Calculated properties

r2SCAN meta-GGA predicts that cesium rhodium nickel sulfide (Cs2Rh2NiS4) (Cmme) has a calculated band-gap energy of 0.30 eV.
PBEsol+U+SOC predicts that terbium platinum arsenide (TbPtAs) (F-43m) has a density of states within about 0.2 eV of the Fermi energy of 0.024 states/eV per atom, a largest atomic spin magnetic moment of 5.874 μ_B and a largest single-atom μ_orb (magnitude) of 1.399 μ_B.
r2SCAN+D3(BJ) gives Bi2Cl8Hg3S2 (C2/m) an electron effective mass m* of 1.43 m₀.
r2SCAN meta-GGA gives titanium thallium oxide (Ti6Tl2O) (Fm-3m) a bulk modulus K of 136 GPa.